First-principles data

According to r2SCAN+rVV10, a surface Hf atom (bonded to 6 O, and to N of the adsorbate; 3.2 Å below the adsorbate-free surface's top heavy atom) beside intact adsorbed SiH3(NMe2) on amorphous HfO₂ with 6.7 OH groups/nm² (areal coverage of 0.84 per square nanometer) (remark: one small patch, and a learned potential made the glass) has a shortest bond length Hf-O of 2.01 Å, a longest bond length Hf-O of 2.27 Å and a bond length Hf-N (to the adsorbate) of 2.59 Å.